Computed values

PtNb2S6 (C2/m), +2.4% biaxial strain in the (001) plane
functional: r2SCAN+D3(BJ)
mean density of states in a window of roughly ±0.2 eV centred on E<sub>F</sub>: 0.127 states/eV per atom
total energy per atom referenced to zero strain: 7.820 meV/atom
mean in-plane normal stress in the tension-positive convention: 2.729 GPa

HfTaSnTe6 (P3m1)
functional: rev-vdW-DF2
mean density of states in a window of roughly ±0.2 eV centred on E<sub>F</sub>: 0.596 states/eV per atom

AuSn<sub>2</sub>Te<sub>3</sub> (Immm)
functional: LAK
mean density of states in a window of roughly ±0.2 eV centred on E<sub>F</sub>: 0.365 states/eV per atom

Mg<sub>3</sub>LiCu<sub>2</sub> (P4/mmm)
functional: GGA-PBEsol
mean density of states in a window of roughly ±0.2 eV centred on E<sub>F</sub>: 0.350 states/eV per atom

Ni<sub>2</sub>W<sub>2</sub>Si<sub>3</sub>Ge (P4mm)
functional: LDA (VWN)
mean density of states in a window of roughly ±0.2 eV centred on E<sub>F</sub>: 0.750 states/eV per atom

UNiBi<sub>2</sub> (P4/nmm)
functional: AM05
remark: not the ground state
mean density of states in a window of roughly ±0.2 eV centred on E<sub>F</sub>: 2.289 states/eV per atom
spin polarization P close to the Fermi level: 79.98 %
largest atomic spin magnetic moment: 1.862 μ_B

HfTa<sub>2</sub>VC<sub>3</sub> (R3m), -1% biaxial strain parallel to (0001)
functional: r²SCAN
mean density of states in a window of roughly ±0.2 eV centred on E<sub>F</sub>: 0.683 states/eV per atom
total energy per atom referenced to zero strain: 3.562 meV/atom
mean in-plane normal stress in the tension-positive convention: -4.870 GPa

VReSe<sub>4</sub> (Cm), P = 6 GPa
functional: r2SCAN+D3(BJ)
mean density of states in a window of roughly ±0.2 eV centred on E<sub>F</sub>: 0.333 states/eV per atom